First-principles data

Formula	Case	Theory	Remark	C 1s BE (vs. E_vac of the adsorbate-free surface, one-point calibration to experiment) [eV]
(101) surface of α-cristobalite SiO₂ bearing 2.4 trimethylsiloxy and 2.4 OH groups per square nanometer	C atom (in C3H6O; bonded to 3 H and C; one of 2 alike) of reacted acetone (turned into C4H9O (with CH3 from the slab, on Si)), adsorption density 0.61 nm⁻²	PBEsol ΔSCF on r2SCAN+rVV10 geometries	its lab check passed, but had no case like this; one of several forms of this termination; other products may be lower	289.14